{"compound": "α-quartz SiO2", "space_group": "P3221", "system": "S on O's site next to Zr on Si's site, charge +1, spin 1/2, about C1 symmetry, nucleus: O with 1 Si at 1.61 Å and 1 Zr at 1.94 Å, 2.82 Å from the atom with the most spin", "method": "PBEsol on HSE06 geometries", "¹⁷O isotropic hyperfine coupling constant [MHz]": -14.1, "¹⁷O anisotropic HFCC A_aniso (A∥ = A_iso + 2A_aniso) [MHz]": -7.50, "¹⁷O quadrupolar coupling constant CQ [MHz]": -2.39, "net spin within the atom's Voronoi cell [electrons]": 0.050}